r2SCAN meta-GGA run on monoclinic ZrO2 (P21/c), C on O's site next to Ti on Zr's site, charge -2, on the O site with 4 Zr at 2.15 to 2.27 Å finished: net atomic charge from Bader analysis for one O atom 3.5 Å from the center of the defect = -1.36 e
r²SCAN on r²SCAN+rVV10 geometries run on clean (0001)-oriented α-Al2O3 surface, surface O atom (bonded to W of the adsorbate; 4.6 Å above the adsorbate-free surface's top heavy atom) beside reacted WCl6 (split into Cl5OW (with O from the slab, on Al) and Cl (on Al)), surface concentration Γ = 0.73 nm⁻² (remark: other products may be lower) finished: initial-state Bader charge of O (no core hole) = -0.70 e
r2SCAN meta-GGA run on beta-Ga2O3 (C2/m), Ti on Ga's site next to interstitial O, charge +1, on the Ga site with 6 O at 1.94 to 2.07 Å and the O site with 3 Ga at 1.84 to 1.94 Å finished: net atomic charge from Bader analysis for one O atom 1.0 Å from the center of the defect = -0.62 e, net atomic charge from Bader analysis for one O atom 1.5 Å from the center of the defect = -0.74 e, O QTAIM charge (single atom, 2.1 Å from the defect centre, lower-valued of 2 site types there) = -1.29 e, Bader charge of one O atom 2.1 Å from the defect center (higher value of the 2 types at that distance) = -1.23 e, net atomic charge from Bader analysis for one O atom 2.5 Å from the center of the defect = -1.25 e, net atomic charge from Bader analysis for one O atom 2.6 Å from the center of the defect = -1.30 e
r²SCAN on r²SCAN+rVV10 geometries run on bare Ge(100), with buckled dimers (p(2×2)), O atom (in MoO2; bonded to Mo) of the adsorbed product of the step MoO2Cl* → MoO2* + Cl* (earlier: MoO2Cl2 dissociates at its bond to Cl), coverage 0.78 per nm² (remark: the product may have lower forms) finished: initial-state Bader charge of O (no core hole) = -0.87 e
r²SCAN on r²SCAN+rVV10 geometries run on fluorinated monoclinic HfO2(001) surface with 7.6 bridging F atoms per nm², surface O atom (bonded to H and 2 Hf; 0.1 Å below the adsorbate-free surface's top heavy atom) beside reacted hexafluoroacetylacetone (enol) (split into C5HF6O2 (on Hf) and H (on O)), surface concentration Γ = 0.95 nm⁻² (remark: one of several forms of this termination; the surface is metastable, as it has a lower form; other products may be lower) finished: initial-state Bader charge of O (no core hole) = -1.28 e, final-state partial charge on O from Bader analysis, including the charge of the core hole = -0.79 e
r2SCAN meta-GGA run on MgO, rhenium dopant on a magnesium site, charge -1, atom: O with 5 Mg at 1.98 to 2.08 Å and 1 Re at 2.26 Å, 2.3 Å from the defect finished: ground-state partial charge on oxygen from Bader analysis = -1.60 e, Δq_Bader(O) relative to the pristine bulk = 0.07 e
r²SCAN on r²SCAN+rVV10 geometries run on Ru(0001), with a quarter layer of O in hcp hollows (2×2), O atom (bonded to C and Hf, and to Ru of the surface) of intact adsorbed Hf(MeCp)2Me(OMe), coverage 0.57 per nm² (remark: at best metastable, as a reacted form is lower) finished: initial-state Bader charge of O (no core hole) = -1.16 e, final-state partial charge on O from Bader analysis, including the charge of the core hole = -0.73 e, Bader electrons gained by the adsorbate upon core-hole creation (overestimates the charge transfer) = 0.48
r²SCAN on r²SCAN+rVV10 geometries run on 0.5 ML O(3-fold hollow)/W(110)-(2×1), O atom (in ClMoO2; bonded to Mo, and to 3 W of the surface) of reacted MoO2Cl2 (split into ClMoO2 (on W) and Cl (on W)), surface concentration Γ = 0.88 nm⁻² (remark: other products may be lower) finished: initial-state Bader charge of O (no core hole) = -1.14 e, final-state partial charge on O from Bader analysis, including the charge of the core hole = -0.78 e, Bader electrons gained by the adsorbate upon core-hole creation (overestimates the charge transfer) = 0.71
r²SCAN on r²SCAN+rVV10 geometries run on bare Pt(111), O atom (bonded to Ru) of intact adsorbed RuO4, coverage 0.94 per nm² finished: initial-state Bader charge of O (no core hole) = -0.58 e
r²SCAN on r²SCAN+rVV10 geometries run on β-Si3N4(0001) with 6.0 Si-H and 6.0 NH per nm², O atom (in HO2; bonded to O, and to Si of the surface) of reacted O2 (turned into HO2 (with H from the slab, on Si)), surface concentration Γ = 0.67 nm⁻² (remark: other products may be lower; less sure, as electrons probably drifted into a level that the hole pulls down) finished: final-state partial charge on O from Bader analysis, including the charge of the core hole = -0.48 e, Bader electrons gained by the adsorbate upon core-hole creation (overestimates the charge transfer) = 0.36
r²SCAN on r²SCAN+rVV10 geometries run on Si0.5Ge0.5(100)-(2×1):H with one H per dimer atom, O atom (in C9H21O3Ti; bonded to C and Ti; one of 3 alike) of the adsorbed product of the step Si-H* + Ti(OiPr)4 → Si-Ti(OiPr)3* + iPrOH, surface concentration Γ = 0.82 nm⁻² (remark: one random arrangement of the alloy; the product may have lower forms) finished: initial-state Bader charge of O (no core hole) = -1.15 e, final-state partial charge on O from Bader analysis, including the charge of the core hole = -0.70 e, Bader electrons gained by the adsorbate upon core-hole creation (overestimates the charge transfer) = 0.30, highest minus lowest initial-state O 1s core-level shift (CLS) among like atoms = 0.09 eV
r²SCAN on r²SCAN+rVV10 geometries run on hydroxylated (001) surface of anatase TiO2 with 4.7 terminal OH groups per nm², O atom (in Br2HOTi; bonded to H and Ti, and to Ti of the surface) of the adsorbed product of the step O-TiBr3* + H2O → O-TiBr2(OH)* + HBr (earlier: TiBr4 binds at O-H and loses Br as HBr), surface concentration Γ = 0.78 nm⁻² (remark: the real surface's full reconstruction is left out; the product may have lower forms) finished: initial-state Bader charge of O (no core hole) = -1.26 e, final-state partial charge on O from Bader analysis, including the charge of the core hole = -0.80 e, Bader electrons gained by the adsorbate upon core-hole creation (overestimates the charge transfer) = 0.30
r2SCAN meta-GGA run on HfSiO4 (I4_1/amd), complex formed by a vacancy on the hafnium sublattice and a titanium dopant on a hafnium site, net charge -2 e finished: O Bader charge averaged over 2 atoms located 3.4 Å from the center of the defect = -1.45 e, O Bader charge averaged over 2 atoms located 3.8 Å from the center of the defect = -1.46 e, net atomic charge from Bader analysis for one O atom 4.0 Å from the center of the defect = -1.45 e, net atomic charge from Bader analysis for one Si atom 4.0 Å from the center of the defect = 3.19 e, net atomic charge from Bader analysis for one Hf atom 4.3 Å from the center of the defect = 2.72 e
r²SCAN on r²SCAN+rVV10 geometries run on hydroxylated bixbyite In2O3(111) substrate with 3.4 × 10¹⁴ bridging OH groups/cm², O atom (in HO2; bonded to O, and to 2 In of the surface) of the adsorbed product of the step OH* + H2O2 → OOH* + H2O, surface concentration Γ = 0.56 nm⁻² (remark: the product may have lower forms; less sure, as electrons probably drifted into a level that the hole pulls down) finished: final-state partial charge on O from Bader analysis, including the charge of the core hole = -0.34 e, Bader electrons gained by the adsorbate upon core-hole creation (overestimates the charge transfer) = 0.46
r2SCAN meta-GGA run on amorphous Al2O3 capacitor with TiN(001) electrodes and 5.2 excess O atoms per nm², O atom (bonded to 1 Ti at 1.85 Å and 2 Al at 1.98 to 2.00 Å; bonded to the added Ti; 3.9 Å into the amorphous Al2O3 from the electrode's outer plane) at Ti on Al's site (2.2 Å into the amorphous Al2O3 from the electrode's outer plane) in a stack (remark: one small model of the interface; the stack has a lower, rebuilt form) finished: ground-state atoms-in-molecules (AIM) charge on O = -1.40 e, occupancy gain of the atom carrying the core hole (states within about ±1 eV of E_F) = 0.00
r²SCAN on r²SCAN+rVV10 geometries run on hydroxyl-terminated wurtzite ZnO(0001) with bridging OH at a surface density of 5.6 nm⁻², surface O atom (bonded to H and Zn, and to Si of the adsorbate; donating an H bond to O; 0.6 Å above the adsorbate-free surface's top heavy atom) beside intact adsorbed SiHCl3, surface concentration Γ = 0.92 nm⁻² (remark: the slab has an unscreened polarization field; at best metastable, as a reacted form is lower; a bond of the surface opens) finished: initial-state Bader charge of O (no core hole) = -1.48 e, final-state partial charge on O from Bader analysis, including the charge of the core hole = -0.91 e